Computed values

Rh-Cu compound Rh<sub>3</sub>Cu (C2/m), neutral copper vacancy (V<sub>Cu</sub>), 32-atom cell by GGA-PBEsol → DOS within ~0.4 eV of E<sub>F</sub> 1.473 states/eV per atom
Sr-Ir-Co compound Sr<sub>2</sub>IrCo (R3m) by r²SCAN → DOS within ~0.4 eV of E<sub>F</sub> 0.626 states/eV per atom, spin polarization near E<sub>F</sub> -28.40 %, maximum local spin moment 1.598 Bohr magnetons
Co<sub>2</sub>ZrSi<sub>2</sub> (cobalt zirconium silicide) (I4/mmm), hafnium atom occupying a cobalt lattice site (Hf<sub>Co</sub>), 1 in 10 by TM (remark: doubtful: it includes the strain energy of another functional's geometry) → substitution energy E<sub>sub</sub> 2.28 eV
BeCu<sub>2</sub>GeTe<sub>4</sub> (I-4), neutral native germanium interstitial (Ge<sub>i</sub>), 40-atom cell, from the pure elements by GGA-PBEsol → ΔE<sub>f</sub> 1.45 eV
CdSnO3 (Pnma), (001) surface, 11.0 Å film by WC (remark: doubtful: it includes the strain energy of another functional's geometry) → surface energy γ 1.33 J/m2
Sr4SnP (P4/mmm) by GGA-PBEsol → bulk modulus K 32 GPa
ordered MgGa0.5Al0.5InO4 (Cm, monoclinic) by GGA-PBEsol → conduction-band effective mass 0.25 mₑ
V-Mo-Fe compound VMoFe<sub>2</sub> (P4/mmm) by r2SCAN-L → DOS within ~0.2 eV of E<sub>F</sub> 0.540 states/eV per atom, Fermi-surface average of v<sub>F</sub> 3.600 10⁵ m/s
CaZn<sub>3</sub>Ge<sub>2</sub> (calcium zinc germanide) (C2/m), (100) facet, 14.4 Å film by LDA → DOS within ~0.2 eV of E<sub>F</sub> 0.330 states/eV per atom
Y-Pd-Cu compound Y<sub>4</sub>Pd<sub>3</sub>Cu (Pmm2), scandium atom occupying an yttrium lattice site (Sc<sub>Y</sub>) (next to 7 Pd), 1 in 16 by r2SCAN+SOC → DOS within ~0.4 eV of E<sub>F</sub> 0.653 states/eV per atom
1T-SiTe<sub>2</sub>, aluminum atom occupying a silicon lattice site (Al<sub>Si</sub>), 6.25% Al by MS0 → DOS within ~0.4 eV of E<sub>F</sub> 0.403 states/eV per atom
TiSn<sub>3</sub>S<sub>8</sub> (titanium tin sulfide) (P3m1), phosphorus atom occupying a sulfur lattice site (P<sub>S</sub>) (site 6 of 8), 1 in 24 by MS0 (remark: doubtful: the moment doesn't fit the electron count, so bands are partly filled on this k-mesh) → net magnetic moment of the simulation cell (spin only) 0.786 Bohr magnetons, maximum local spin moment 0.171 Bohr magnetons
Mg2Zn5O7 (Imm2) by HSE → calculated largest energy gap near the Fermi level 2.856 eV, calculated E<sub>LUMO</sub> − E<sub>HOMO</sub> 2.856 eV
SrTiNiAs<sub>2</sub> (strontium titanium nickel arsenide) (I-4m2), (100) facet, 7.9 Å film by HSE (remark: doubtful: it includes the strain energy of another functional's geometry) → surface energy γ 1.06 J/m2
In<sub>3</sub>As<sub>2</sub>Sb (110) (Cmc2<sub>1</sub>), 4.3 Å film by GGA-PBEsol → surface energy γ 0.40 J/m2
Ni-Ag-Cu compound NiAg<sub>2</sub>Cu<sub>4</sub> (I4mm), (100) facet, 6.9 Å film by r2SCAN+rVV10 → DOS within ~0.2 eV of E<sub>F</sub> 0.429 states/eV per atom